Al<sub>6</sub>Cu<sub>2</sub>NiPt [P3m1, trigonal], V<sub>Al</sub><sup>×</sup> defect (site 3 of 6), vs. pure elements, 30 atoms/cell by DFT-PBEsol -> formation energy 1.74 eV
ordered In<sub>0.5</sub>Ga<sub>0.5</sub>P [P-4m2, tetragonal], V<sub>P</sub><sup>×</sup> defect (site 4 of 4), vs. pure elements, 32 atoms/cell by MS-PBEl (remark: doubtful: it includes the strain energy of another functional's geometry) -> formation energy 3.07 eV
Rb2AuCl [R-3m], neutral Cl vacancy, 28-atom cell, from the pure elements by DFT-r2SCAN -> formation energy 4.55 eV
TiIrAl3 [Pm-3m], neutral Ir-on-Ti antisite, 30-atom cell, from the pure elements by DFT-PBEsol -> formation energy -0.41 eV
MoReV<sub>2</sub>S<sub>8</sub> [Pmm2, orthorhombic], Mo<sub>i</sub><sup>×</sup> defect, vs. pure elements, 24 atoms/cell by PET-OMat-S (machine-learned potential) (remark: doubtful: it includes the strain energy of another functional's geometry) -> formation energy 2.29 eV
Ag<sub>4</sub>Sc<sub>3</sub>Ge<sub>2</sub> [P31m, trigonal], Ag<sub>i</sub><sup>×</sup> defect, vs. pure elements, 27 atoms/cell by OFR2 (remark: doubtful: it includes the strain energy of another functional's geometry) -> formation energy 2.25 eV
FeAl2B2 [P4/mbm], neutral B-on-Fe antisite, 40-atom cell, from the pure elements by DFT-PBEsol -> formation energy 3.15 eV
Mo<sub>5</sub>VGe<sub>2</sub> [P-4m2, tetragonal], Ge<sub>Mo</sub><sup>×</sup> defect (next to 2 V), vs. pure elements, 32 atoms/cell by MACE-MPA-0 (machine-learned potential) -> formation energy 1.31 eV
yttrium manganese sulfide Y₂MnS₄ [Cmc2₁, no. 36], neutral sulfur monovacancy (site 3 of 4), 28-atom cell, from the pure elements by DFT-HSE06 (remark: not the ground state; doubtful: it includes the strain energy of another functional's geometry) -> formation energy 4.60 eV
GaZn<sub>2</sub>La<sub>3</sub> [Cmmm, orthorhombic], V<sub>La</sub><sup>×</sup> defect (next to 4 Ga and 4 Zn), vs. pure elements, 24 atoms/cell by DFT-HSE06 (remark: doubtful: it includes the strain energy of another functional's geometry) -> formation energy 1.53 eV
Ga<sub>4</sub>In<sub>3</sub>AsSb<sub>6</sub> [Cm, monoclinic], In<sub>Sb</sub><sup>×</sup> defect (site 3 of 6), vs. pure elements, 42 atoms/cell by DFT-r2SCAN (remark: doubtful) -> formation energy 1.39 eV
Hf2VPtN [P4/mmm], neutral Hf-on-V antisite, 30-atom cell, from the pure elements by PET-OMat-S (machine-learned potential) -> formation energy 0.44 eV
Ir<sub>3</sub>Mn [I4/mmm, tetragonal], Ir<sub>Mn</sub><sup>×</sup> defect, Ir-rich environment, 32 atoms per supercell by DFT-r2SCAN -> formation energy 0.05 eV
GaBa<sub>6</sub>Sb<sub>2</sub> [P31m, trigonal], H<sub>i</sub><sup>×</sup> defect, vs. pure elements, 27 atoms/cell by PET-OMat-S (machine-learned potential) -> formation energy -0.56 eV
ordered TaWS<sub>0.5</sub>Se<sub>3.5</sub> [P3m1, trigonal], V<sub>Ta</sub><sup>×</sup> defect (site 2 of 2), vs. pure elements, 48 atoms/cell by rVV10 -> formation energy 3.23 eV
Al<sub>2</sub>CoHf [P4/mmm, tetragonal], Co<sub>i</sub><sup>×</sup> defect, vs. pure elements, 32 atoms/cell by r2SCAN+rVV10 (remark: doubtful: it includes the strain energy of another functional's geometry) -> formation energy 2.61 eV
PtRu<sub>6</sub> [C2/m, monoclinic], H<sub>i</sub><sup>×</sup> defect, Ru-rich environment, 35 atoms per supercell by PET-MAD-S 1.6 (machine-learned potential) -> formation energy 0.39 eV
SnPbAg<sub>2</sub>Cl<sub>6</sub> [R3, rhombohedral], V<sub>Ag</sub><sup>×</sup> defect (site 1 of 2), vs. pure elements, 30 atoms/cell by DFT-HSE06 -> formation energy 1.05 eV
Bi<sub>2</sub>YbO<sub>4</sub>I [P4/mmm, tetragonal], V<sub>Yb</sub><sup>×</sup> defect, vs. pure elements, 32 atoms/cell by TM (remark: doubtful: it includes the strain energy of another functional's geometry) -> formation energy 11.72 eV
WCa<sub>2</sub>SrN<sub>4</sub> [Pmn2<sub>1</sub>, orthorhombic], V<sub>Sr</sub><sup>×</sup> defect, vs. pure elements, 32 atoms/cell by DFT-r2SCAN -> formation energy 6.33 eV
BiPdSe [P3m1, trigonal], N<sub>i</sub><sup>×</sup> defect, vs. pure elements, 27 atoms/cell by DFT-PBEsol -> formation energy 1.63 eV
NbAlCN [P3m1, trigonal], N<sub>Al</sub><sup>×</sup> defect (next to 4 C), vs. pure elements, 36 atoms/cell by DFT-HSE06 (remark: doubtful: it includes the strain energy of another functional's geometry) -> formation energy 5.79 eV
Sn<sub>2</sub>Sc<sub>6</sub>O [Fm-3m, cubic], V<sub>Sc</sub><sup>×</sup> defect, vs. pure elements, 36 atoms/cell by DFT-r2SCAN -> formation energy 0.72 eV
Sb4STe5, neutral S-on-Sb antisite (site 3 of 4) in a sheet, 20-atom cell, from the pure elements by rev-vdW-DF2 (remark: doubtful: it includes the strain energy of another functional's geometry) -> formation energy 1.00 eV